According to DLPNO-CCSD(T)/CBS//B3LYP-D4 plus ωB97M-V/SMD solvation, the aqueous Si-Si bond oxidation reaction Si(SiH$_3$)F$_2$-SiH$_3$ + H$_2$O$_2$ (cluster model of silicon) (microsolvated with 1 extra H2O, 1 mol·L⁻¹ etchant, oxidation in several steps) (remark: this method missed its lab check; a structure keeps a stray imaginary mode) has a relative Gibbs free energy G$_{rel}$ of TS3 versus separated reactants, Si-O formation, Si-Si and O-O bond breaking and H transfer, 25 °C of 86.5 kJ/mol.